First-principles data

r2SCAN predicts that HfGe deposited on diamond(111) has an interfacial energy σ of 3.16 J m⁻².

r2SCAN+rVV10 with HSE06 band edges predicts that Im-3m Nb(110) on F-43m GaN(110) (remark: this method failed a lab check: a barrier's change between two metals on one substrate) has a Schottky barrier height for electrons of 0.50 eV and a Schottky barrier height for holes of 2.51 eV. In experiments on Nb on GaN, the Schottky barrier for electrons is 0.63 eV (n-type, ideality factor 1.5).

r2SCAN+rVV10 gives the Os(0001)/WO3(001) (monoclinic tungsten trioxide type) interface (remark: this method failed a lab check: a work of adhesion's change between two substrates) a work of separation of 0.89 J m⁻², an adhesion energy Wad (capped at twice the metal's surface energy) of 0.89 J m⁻² and a wetting angle of 139 degrees.

r2SCAN predicts that amorphous Ta0.8Zr0.2O2.4 on Ga2AsP (remark: a learned potential made the glass; this method failed its lab check) has a gate insulator density ρ_ins of 6.543 g/cm³ and an insulator's high-frequency relative permittivity ε∞ of 3.998.